LDA on r²SCAN+rVV10 geometries predicts that a free-standing (001) film of 6 cation layers cut from monoclinic (P21/c) ZrO2 (2×1 cell, bare, doped with 1 Y for Zr and 1 interstitial H per 54 Å² cell, dopants in the middle layers) (remark: not checked against measurements) has a solution energy for uptake of bixbyite Y2O3 and H2O and release of monoclinic ZrO2 of -0.360 eV per Y and a magnitude of the dopant-induced change in the vacuum potential step across the slab of 0.03 eV.
PBEsol on r²SCAN+rVV10 geometries gives an unsupported (111) nanosheet comprising 6 cationic layers of orthorhombic Pca21-Hf0.5Zr0.5O2 (polar axis c, Hf and Zr in alternate planes, with 1 × (OH⁻ added on the positive face and H⁺ added on the negative face), doped with 2 Y for Hf and 1 O vacancy per 45 Å² cell, dopants in the outermost cation layer at the polarization's negative face) (remark: not checked against measurements; includes a lasting rearrangement of the host) an energy to dissolve bixbyite Y2O3 in the host and precipitate monoclinic HfO2 of -0.447 eV per Y.